Calculations on CaAgSb2 (P4/nmm, No. 129) with r2SCAN+rVV10 yield a states at the Fermi level of 0.51 per eV per atom.

With r2SCAN+rVV10, we obtain for Ag3Sb4Te8 (C2/m) a states at the Fermi level of 0.45 per eV per atom.

Calculations on Sc5CdZn4 (P4/mmm, No. 123) with r²SCAN yield a states at the Fermi level of 0.78 per eV per atom.

Calculations on LaY2Pd9 (R-3m, No. 166) with r²SCAN yield a states at the Fermi level of 0.50 per eV per atom.